compound  system  theory  remark  relative energy (polar Pca2_1 film = 0) [meV per formula unit]
Sr-substituted polar orthorhombic Hf₀.₅Zr₀.₅O₂ with Sr on 3.12% of cation sites and 1.56% of the O sites vacant to compensate it  -3% biaxial strain relative to the polar phase's (001) plane, lowest-energy orientation for this phase, one Zr₁₆Hf₁₅SrO₆₃ SQS cell  DFT-PBEsol  not checked against measurements  -58.9